Calculated properties

NiBiIn4 (P4/mmm)
functional: r²SCAN
density of states within about 0.2 eV of the Fermi energy: 0.395 states/eV per atom

ordered Sr0.5Ca0.5S (R-3m)
functional: r²SCAN
direction-averaged hole mass m_h (harmonic mean): 0.542 m0

Mg4VSbAs6 (Cm), on the lattice of Mg4VPAs6
functional: GGA-PBEsol
remark: without LO-TO splitting
top zone-centre optical mode: 363 cm^-1

NiAlSn (F-43m)
functional: r²SCAN
electrical resistivity at 300 K: 5.9 micro-ohm cm

NbMo2Se2Te4 (P3m1)
functional: rVV10
density of states within about 0.2 eV of the Fermi energy: 0.569 states/eV per atom

Sr2InRh3O8 (R3m)
functional: DFT-LDA
remark: doubtful: it includes the strain energy of another functional's geometry
enthalpy of formation: -1.76 eV atom⁻¹

Cu3AsTe4 (I-42m)
functional: GGA-PBEsol
average volume per atom: 25.9 Å^3/atom

SrMg2Sn2 (I4/mmm), +2.4% uniaxial strain along [110], other dimensions held
functional: r²SCAN
average nearest-neighbour interatomic distance: 3.061 Å
shortest Sr–neighbor distance in the first coordination shell: 3.670 Å
longest Sr bond length in the first coordination shell: 3.925 Å

Hf2AlC (R3m)
functional: OFR2
density of states within about 0.2 eV of the Fermi energy: 0.292 states/eV per atom
average band velocity magnitude at E_F: 5.358 10⁵ m/s

BaMg3O4 (Pm-3m)
functional: GGA-PBEsol
shear modulus (VRH average): 61.63 GPa
Hill Young's modulus E_H: 156.0 GPa
highest phonon frequency at q = 0 for the cell used in the calculation: 556.1 cm^-1
polycrystalline Poisson's ratio ν (Hill average): 0.266
polycrystalline longitudinal sound velocity: 6.751 km/s
transverse sound velocity v_t of the polycrystalline aggregate: 3.813 km/s

KAlSe2 (I-42d)
functional: GGA-PBEsol
orientationally averaged electronic relative permittivity ε_r,∞: 4.771
directionally averaged long-wavelength refractive index: 2.184
birefringence Δn (n_e − n_o): -0.072

BaNiRhGe2 (I-4m2)
functional: GGA-PBEsol
electrical resistivity at 300 K: 42.7 micro-ohm cm